Within PBEsol, B2NAs [P-4m2] ((110) in-plane biaxial strain of +0.5%) (remark: without LO-TO splitting) is found to have a highest Γ-point phonon frequency of 831 cm-1. A sheet of VSnSe4 (+2% uniaxial strain in its plane, at right angles to a shortest lattice vector, other dimensions held) was studied in WC (remark: doubtful), where its DOS spin polarization near EF equals 54.03 % and its maximum local spin moment equals 1.067 μ_B. Within PBE+D3(BJ), Re4S5Se3 [P3m1] (lattice parameters set to W4S5Se3 values) is found to have an average distance from each atom to its closest neighbor of 2.441 Å and a mean distance between the rhenium site and the 6 closest atoms of 2.452 Å. AgNO2 [Imm2] was studied in PBE+D3(BJ), where its formation energy equals -0.13 eV/atom. When it is measured, the formation enthalpy is -45 kJ/mol (orthorhombic, 298 K).